Simulation summary

| compound | system | functional | result |
|---|---|---|---|
| gaseous As(NEt2)2(OH) | name: bis(diethylamino)(hydroxy)arsine | ωB97M-V//ωB97X-D3(BJ) | N 2p weight in the hole orbital created by vertical ionization 64 %; C 2p weight in the hole orbital created by vertical ionization 10 %; As 4p weight in the hole orbital created by vertical ionization 10 %; H 1s weight in the hole orbital created by vertical ionization 7 %; RMS radius of the orbital vacated by vertical ionization 2.0 Å |
| gaseous Zr(NHMe)(NMe2)3 | name: tris(dimethylamido)(methylamido)zirconium | ωB97M-V//ωB97X-D3(BJ) | N 2p weight in the hole orbital created by vertical ionization 75 %; H 1s weight in the hole orbital created by vertical ionization 18 %; RMS radius of the orbital vacated by vertical ionization 2.1 Å |